First-principles data

Co21In2B6 (space group Fm-3m) by DFT (r2SCAN) → bulk modulus B0 202 GPa
Pd2HfF8 (space group C2/m) by DFT (r2SCAN) → bulk modulus B0 51 GPa
CaTaNbIr2 (space group I-4m2) by DFT (r2SCAN) → bulk modulus B0 160 GPa
Sr2RuH6 (space group Fm-3m) by DFT (r2SCAN) → bulk modulus B0 52 GPa
MnW(PO4)2 (space group P2_1/m) by r2SCAN+U → bulk modulus B0 53 GPa
C9H15NO7S (space group P1) by r2SCAN+rVV10 → bulk modulus B0 15 GPa
La2MgSb4 (space group P-4m2) by r2SCAN+rVV10 → bulk modulus B0 55 GPa
MgRhPdSn (space group F-43m) by DFT (r2SCAN) → bulk modulus B0 145 GPa
Zr6NiGe2 (space group P-62m) by DFT (r2SCAN) → bulk modulus B0 124 GPa
ZrAgAl (space group Cmcm) by DFT (r2SCAN) → bulk modulus B0 111 GPa
La4N2Te3 (space group C2/m) by r2SCAN+rVV10 → bulk modulus B0 48 GPa
Ba2Ag4GaSn3 (space group P-4m2) by DFT (r2SCAN) → bulk modulus B0 54 GPa
YSc3Ni8 (space group P3m1) by DFT (r2SCAN) → bulk modulus B0 146 GPa
CoPdAs4 (space group P2/m) by DFT (r2SCAN) → bulk modulus B0 130 GPa
Sc(BF4)3 (space group P6_3/m) by DFT (r2SCAN) → bulk modulus B0 32 GPa
ordered W0.5Mo0.5Cr2 (space group F-43m) by DFT (r2SCAN) → bulk modulus B0 284 GPa